{"compound": "Cr3Mn3B8", "space_group": "Pmm2, no. 25", "method": "DFT-r2SCAN", "atomic volume [Å^3/atom]": 8.1}
{"compound": "Hf3Rh2Pd", "space_group": "P4/mmm", "method": "DFT-r2SCAN", "EFG V_zz (Rh) [×10²¹ V/m²]": -1.14, "Rh quadrupolar asymmetry parameter η_Q": 0.00, "EFG V_zz (Pd) [×10²¹ V/m²]": 1.03, "Pd quadrupolar asymmetry parameter η_Q": 0.00, "unsigned quadrupole coupling constant (QCC) of Pd [MHz]": 16.5, "Pd NQR frequency ν_NQR (highest line) [MHz]": 4.95}
{"compound": "Au8Ga", "space_group": "Immm, no. 71", "method": "DFT-r2SCAN", "modulus of elasticity in shear [GPa]": 10.5, "Young's modulus of elasticity [GPa]": 30.6, "lateral contraction ratio ν": 0.47, "theoretical density [g/cm3]": 17.5, "modulus of hydrostatic compression [GPa]": 146, "universal anisotropy index A^U": 1.6}
{"compound": "CmAs", "space_group": "Fm-3m, no. 225", "method": "r2SCAN+rVV10", "real dielectric function ε_1(633 nm)": 8.7, "ε″(633 nm)": 9.8}